## decomposition of TiNI* to TiN* and I* on the N/Ti-terminated (100) surface of TiN
optB88-vdW//rev-vdW-DF2 results
remark: this method puts whole depositions too far uphill
ΔE$_r$ (each adsorbed species calculated separately): 0.94 eV

## Si(110) at 1 ML H coverage (one H on every top-layer Si), reaction Si-H* + SiHCl3 → Si-Cl* + SiH2Cl2, 1.25 nm² cell
HSE06-D3(BJ)//r2SCAN+rVV10 results
remark: not checked against measurements
energy of the adsorbed products relative to the separated reactants: -0.42 eV
ΔE$_{rxn}$ (separated reactants → separated products): -0.03 eV
energy required to desorb the gaseous product: 0.39 eV

## reaction of adsorbed Al(CH$_3$)$_3$Cl with adsorbed MoO$_2$Cl to form adsorbed Al(CH$_3$)$_2$Cl and MoO$_2$(CH$_3$)Cl on Mo(321)
rev-vdW-DF2 results
remark: this method puts whole depositions too far uphill
ΔE$_r$ (each adsorbed species calculated separately): -0.76 eV

## step in which adsorbed N$_2$H$_4$ and adsorbed Cl react to give adsorbed NH$_2$NH and adsorbed HCl on W(110)
rev-vdW-DF2 results
remark: not checked against measurements
ΔE$_r$ (each adsorbed species calculated separately): 1.04 eV

## the reaction Al(C2H5)Cl2* → Al(C2H5)Cl* + Cl* on Al/Sc-terminated Al3Sc(111)
optB88-vdW//rev-vdW-DF2 results
remark: this method puts whole depositions too far uphill
ΔE$_r$ (each adsorbed species calculated separately): -0.16 eV

## bare ruthenium(0001), reaction Ru(dmbd)(CO)3 → C9H9O3Ru* + H* (by C-H scission; Ru(dmbd)(CO)3 = tricarbonyl(2,3-dimethylbutadiene)ruthenium), 1.01 nm² cell
r2SCAN+rVV10 results
remark: not checked against measurements; other bonds change too
adsorbed-product state energy with respect to the isolated reactants (with annealing of the surface): -4.82 eV

## Cu$_2$O(100) model of the Cu native oxide, with 5.6 bridging OH sites per nm², reaction [C2H5O]* + HfCl4 → Cl* + [C2H5O]HfCl3 at a full inhibitor layer of ethanol (bound by EtOH + OH* → C2H5O* + H2O; 5.6 per nm²), 1.43 nm² cell
rev-vdW-DF2//r2SCAN+rVV10 results
remark: not checked against measurements; other bonds change too; the separated products may be too high
ΔE$_{rxn}$ (separated reactants → separated products): -0.54 eV

## reaction Mo(N(CH3)2)(NH3)* → Mo(N(CH3)2)(NH2)* + H* on Mo/N-terminated β-Mo2N(001)
RPBE//rev-vdW-DF2 results
remark: this method puts whole depositions too far uphill
ΔE$_r$ (each adsorbed species calculated separately): -0.85 eV

## reaction Ni(iPr-dad)2* → Ni(iPr-dad)* + iPr-dad* on Al/Ni-terminated NiAl(110), iPr-dad: 1,4-diisopropyl-1,4-diazabutadiene
RPBE//rev-vdW-DF2 results
remark: this method puts whole depositions too far uphill
ΔE$_r$ (each adsorbed species calculated separately): -0.82 eV

## Si$_3$H$_8$_ads → SiH$_3$SiH$_2$_ads + SiH$_3$_ads on ScSi(010) (Sc/Si-term., c < a < b)
r2SCAN+rVV10//rev-vdW-DF2 results
remark: not checked against measurements
ΔE$_r$ (each adsorbed species calculated separately): -0.57 eV

## the reaction HCl* → Cl* + H* on Si-terminated CoSi2(111)
rev-vdW-DF2 results
remark: not checked against measurements
ΔE$_r$ (each adsorbed species calculated separately): -1.07 eV

## amorphous Si$_3$N$_4$ with surface densities of 4.3 NH$_2$ and 4.3 NH per nm², reaction [C2H3O2]* + Hf(MeCp)2Me(OMe) → Me* + [C2H3O2]Hf(MeCp)2(OMe) (Hf(MeCp)2Me(OMe) = methoxo(methyl)bis(methylcyclopentadienyl)hafnium) at a full inhibitor layer of acetic acid (bound by AcOH + NH2* → C2H3O2* + NH3; 4.3 per nm²), 1.16 nm² cell
optB88-vdW//r2SCAN+rVV10 results
remark: not checked against measurements; its edge-sharing tetrahedra may be unusually reactive; one patch of a glass that a learned potential made; the separated products may be too high; the slab has a lower form
ΔE$_{rxn}$ (separated reactants → separated products): -0.45 eV

## H-covered Si(001)-2×1, with one P atom just under the site, reaction BH3(g) + H* → BH2* + H2(g) (exchange with a surface group; the two bonds swap partners) at a surface Si atom, 2.36 nm² cell
RPBE//r2SCAN+rVV10 results
remark: not checked against measurements; a state may be no true minimum
E(adsorbed products) − E(separated reactants), before desorption: -0.15 eV
energy of desorption of the gaseous product: -0.11 eV

## reaction Ir(cod)(Cp)* → Ir(cyclo[CCHCHCHCH])(cod)* + H* on Ir(111), cod: 1,5-cyclooctadiene
r2SCAN+rVV10//rev-vdW-DF2 results
remark: this method puts whole depositions too far uphill
ΔE$_r$ (each adsorbed species calculated separately): -3.14 eV

## scission of surface-bound CH$_3$C into surface-bound CH$_3$ and a carbon adatom on the Al termination of Al$_3$Ta(110)
rev-vdW-DF2 results
remark: not checked against measurements
ΔE$_r$ (each adsorbed species calculated separately): 0.87 eV

## *Al(C$_2$H$_5$)$_2$ + *CuI → *Al(C$_2$H$_5$)$_2$I + *Cu on Al-terminated θ-phase CuAl$_2$(001)
RPBE//rev-vdW-DF2 results
remark: this method puts whole depositions too far uphill; the surface itself rearranges
ΔE$_r$ (each adsorbed species calculated separately): 0.06 eV

## elementary step BN* → B* + N* on the Si-terminated (011) facet of IrSi (indexed in the cell with b < a < c)
optB88-vdW//rev-vdW-DF2 results
remark: not checked against measurements
ΔE$_r$ (each adsorbed species calculated separately): 2.23 eV

## hydroxylated (101) surface of α-cristobalite SiO$_2$, 4.9 OH nm⁻², all single silanols, reaction O-Zr(C5H5)(NMe2)2* + NH3 → O-Zr(C5H5)(NH2)(NMe2)* + HNMe2 (co-reactant's ligand exchange; following O-H* + ZrCp(NMe2)3 → O-Zr(C5H5)(NMe2)2* + HNMe2; the grafted Zr is bonded to one O of the surface), 1.63 nm² cell
r2SCAN+rVV10 results
remark: not checked against measurements; other bonds change too
ΔE$_{rxn}$ from the separated reactants to the separated products: 0.23 eV
E(adsorbed products) − E(separated reactants), before desorption: -0.46 eV
energy of desorption of the gaseous product: 0.68 eV

## rutile-type GeO$_2$(110) fluorinated to 5.6 terminal F and 5.6 bridging F per square nanometer, etch step *GeF + *O + HF(g) + H2O(g) → *GeF-F + *O-H + H2O(g) (HF splitting its H-F bond over GeF and O, with H2O as the proton's relay), 1.07 nm² cell
RPBE//r2SCAN+rVV10 results
remark: not checked against measurements; other bonds change too; sensitive to the slab's thickness
ΔE$_{rxn}$ (separated reactants → separated products): 0.55 eV
energy of the adsorbed products relative to the separated reactants, before desorption: 0.92 eV
ΔE$_{des}$ of the gaseous product: -0.38 eV

## the reaction SiClOH* → OH* + SiCl* on Si-terminated hexagonal MoSi2(10-11)
RPBE//rev-vdW-DF2 results
remark: not checked against measurements
ΔE$_r$ (each adsorbed species calculated separately): -0.22 eV

## the reaction cyclo[C(CH2CH3)(SiCl3)CHCHCHCH]* → cyclo[C(CH2CH3)(SiCl2)CHCHCHCH]* + Cl* on Ru/Si-terminated CsCl-type RuSi(110)
r2SCAN+rVV10//rev-vdW-DF2 results
remark: not checked against measurements
ΔE$_r$ (each adsorbed species calculated separately): -1.12 eV

## bare copper(111), reaction RuO4 → RuO3* + O* at a full inhibitor layer of benzotriazole (bound by benzotriazole → C6H4N3* + ½ H2; 4.7 per nm²), 1.48 nm² cell
r2SCAN+rVV10 results
remark: not checked against measurements; the inhibitors move aside, over an unknown barrier
energy of the adsorbed products relative to the separated reactants: -2.10 eV

## amorphous Al2O3 with 7.2 OH per nm², reaction O-H* + MoO2Cl2 → O-MoO2Cl* + HCl at a full inhibitor layer of butanoic acid (bound by nPrCOOH + OH* → C4H7O2* + H2O; 4.5 per nm²), 1.11 nm² cell
optB88-vdW//r2SCAN+rVV10 results
remark: not checked against measurements; one patch of a glass that a learned potential made; the slab has a lower form
ΔE$_{rxn}$ (separated reactants → separated products): 1.34 eV

## surface reaction CH$_4$(a) → CH$_3$(a) + H(a) on the Si termination of HfSi(210) (unit cell axes b < c < a)
rev-vdW-DF2 results
remark: not checked against measurements
ΔE$_r$ (each adsorbed species calculated separately): 0.56 eV